First-principles data

With scalar-relativistic LDA, we obtain for an isolated pair of neutral Kr and Tl atoms (lowest electronic state found, relative to the separate atoms) (remark: not checked against measurements; lacks spin-orbit coupling, which matters here) an energy relative to the separated atoms at R = 1.1 Å of 166.5 eV, an energy relative to the separated atoms at R = 1.2 Å of 110.1 eV, an energy relative to the separated atoms at R = 1.3 Å of 74.17 eV, an energy relative to the separated atoms at R = 1.4 Å of 50.61 eV, an energy relative to the separated atoms at R = 1.5 Å of 34.83 eV and an energy relative to the separated atoms at R = 1.6 Å of 24.12 eV. With rev-vdW-DF2//r2SCAN+rVV10, we obtain for the reaction Al(NMe2)2* + F* + Ga(NMe2)3(g) → Al(NMe2)3* + GaF(NMe2)2(g) at a top Al atom (originally bonded to 5 F) on α-AlF3(01-12) at the pentacoordinated surface site (simulation cell with a 1.92 nm² cross-section parallel to the surface) (remark: not checked against measurements; a state may be metastable) an energy change on ligand uptake of 0.65 eV.